Calculated properties

Compound  Symmetry  Case  Method  Remark  Result
C₃Si₃Sn₂Zr₂  P3m1  -  WC  -  DOS within ~0.2 eV of EF 0.532 states/eV per atom
HfZrN (hafnium zirconium nitride)  Cmmm  +1% [010] uniaxial strain  optB86b-vdW  -  DOS within ~0.2 eV of EF 0.471 states/eV per atom
Pt₃Pd intermetallic  Cmmm  -0.5% [100] uniaxial strain  AM05  -  DOS within ~0.2 eV of EF 1.826 states/eV per atom
CaIn₂Si₂ (calcium indium silicide)  P4mm  (001) biaxial strain, ε∥ = +3%, ε⊥ = 0  PBE+D3  doubtful  DOS within ~0.2 eV of EF 0.218 states/eV per atom
PtCu₅ intermetallic  Cmmm  under uniaxial strain of +2% in the [001] direction, other dimensions fixed  PBEsol  -  DOS within ~0.2 eV of EF 0.322 states/eV per atom; strain energy 3.271 meV/atom; σ (uniaxial, tension positive) 4.419 GPa
HfZr₂NbN₄ (hafnium zirconium niobium nitride)  R3m  -0.75% [0001] uniaxial strain  PBEsol  -  DOS within ~0.2 eV of EF 0.362 states/eV per atom; strain energy 0.641 meV/atom; σ (uniaxial, tension positive) -2.390 GPa
WMo2  P-3m1  +2.4% uniaxial strain along [0001], other dimensions held  PBE  -  DOS within ~0.2 eV of EF 0.555 states/eV per atom; ⟨vF⟩ 7.548 10⁵ m/s
Fe₃GeOS₄  P6̄m2  -  SCAN  -  DOS within ~0.2 eV of EF 0.508 states/eV per atom; spin polarization near the Fermi level -86.87 %; highest spin moment of any atom 3.540 μ_B